First-principles data

| Formula | Case | Method | Remark | Result |
|---|---|---|---|---|
| the aqueous cleavage of the Ga-N bond of GaF2(H2O)-NHGa(OH)2(H2O) (a cluster model of GaN) by HF with H3O⁺ | 3 further explicit waters, etchant at 1 mol/L, its parts already together, a path on which the metal first binds the new group | ωB97M-V/SMD//B3LYP-D4 | this method missed its lab check; the metal has fewer neighbors than in many solids, so may react far more easily than its film; the metal may hold too few waters; ωB97M-V's barriers on metals are below measured ones; forms with a further bridge, which can be much lower, were left out | gas-phase electronic component of the free-energy barrier at 25 °C 80.6 kJ/mol; continuum solvation contribution to the Gibbs energy of activation at 25 °C -10.9 kJ/mol; zero-point correction to the Gibbs free energy barrier at 25 °C -7.9 kJ/mol; ΔH‡_thermal (25 °C, excl. ZPE) 0.6 kJ/mol; −TΔS contribution to ΔG‡ at 25 °C -1.9 kJ/mol |
| w-AlN | Be-Ti pair (BeAl–TiAl), charge -1, spin 1/2, about Cs symmetry, nucleus: Al with 4 N at 1.87 to 1.92 Å, 3.26 Å from the atom with the most spin, mean of 2 alike | PBEsol on HSE06 geometries | the isotropic part lacks core polarization | ²⁷Al Fermi contact coupling A_iso 14.2 MHz; ²⁷Al anisotropic hyperfine constant b (A∥ = a + 2b) 1.14 MHz |